First-principles data

1. cubic InB₃N₄ in P4̄3m, cubic: DFT-PBEsol ν_VRH 0.271, estimated Vickers hardness (empirical correlation) 22.70 GPa, polycrystalline longitudinal sound velocity 9.498 km/s, isotropic aggregate V_S 5.327 km/s, Debye characteristic temperature from elastic data 883.8 K
2. NbW in Pm-3m: DFT-PBEsol polycrystalline longitudinal sound velocity 5.118 km/s, isotropic aggregate V_S 2.476 km/s, Debye characteristic temperature from elastic data 325.6 K